DFT results

compound & space group & case & functional & result \\
\hline
C1 N1 Ti2 & I4$_1$/amd & V_C–Cl complex, Cl next to 6 Ti, 5 N and 7 C, with one N shifted from its own site onto an C site & r2SCAN & vibrational energy ħω of Cl in the fixed host (lowest of three modes) 42 meV; vibrational energy ħω of Cl in the fixed host (middle of three modes) 43 meV; vibrational energy ħω of Cl in the fixed host (highest of three modes) 44 meV \\
Ti2AlC & P63/mmc & Cl migration by the interstitial mechanism, at the highest saddle for diffusion within the (001) plane, Cl next to 3 Al and 3 Ti and 1 C, host Al displaced off the lattice sites & r2SCAN & vibrational energy ħω of Cl in the fixed host (lowest of three modes) 22 meV; vibrational energy ħω of Cl in the fixed host (middle of three modes) 23 meV; vibrational energy ħω of Cl in the fixed host (highest of three modes) 28 meV \\
titanium disilicide & Cmcm & Cl diffusing interstitially, kick-out of Si by Cl, highest saddle for diffusion within the (010) plane, Cl coordinated by 4 Si + 1 Ti, host Si relaxed off lattice sites & r2SCAN & vibrational energy ħω of Cl in the fixed host (lower of two modes across the path) 19 meV; vibrational energy ħω of Cl in the fixed host (higher of two modes across the path) 49 meV \\
zirconium diboride & P6/mmm & V_Zr–Cl complex, 4 B and 2 Zr around the chlorine atom & r2SCAN & vibrational energy ħω of Cl in the fixed host (lowest of three modes) 33 meV; vibrational energy ħω of Cl in the fixed host (middle of three modes) 34 meV; vibrational energy ħω of Cl in the fixed host (highest of three modes) 39 meV \\